DFT results

inward hopping of O atoms at the stepped (211) facet of Rh, initial state: most stable surface site, final state: most stable subsurface site down to 2.15 Å, moving atom: the most weakly adsorbed of 7 O per cell (9.9 nm⁻²), others remain adsorbed | rev-vdW-DF2 (remark: not checked against measurements; rough, as the saddle is mainly a motion of other atoms; the saddle leads to a state with another adatom moved) | shift in activation energy due to zero-point vibrations: -0.02 eV | rate prefactor ν at 300 °C: 6.8e+12 s⁻¹